Computed values

crystal & case & functional & remark & E$_{rel}$ with respect to B_ads [eV] \\
\hline
interstitial B in the subsurface of Al-terminated NiAl(100) & areal boron concentration 1.5 nm⁻², lowest-energy configuration with the atom 2.15–4.3 Å below the surface & r²SCAN+rVV10 on rescaled rev-vdW-DF2 geometries & the same calculation in rev-vdW-DF2 missed its lab check on pure metals; run without spin, though it may be magnetic & 2.92 \\